First-principles data

DFT-r2SCAN run on Ca4Ni3In16 (P4/mmm, #123) finished: interband part of Im ε(ω) at a photon energy of 3 eV = 11, interband part of Im ε(ω) at a photon energy of 5 eV = 4.7
r²SCAN+rVV10 run on TlPbSnBr5 (C2/c, #15) finished: hull distance = 86 meV atom⁻¹, cohesive energy per atom = 2.92 eV per atom, density = 5.23 g/cm^3, formation energy with SOC = -0.821 eV per atom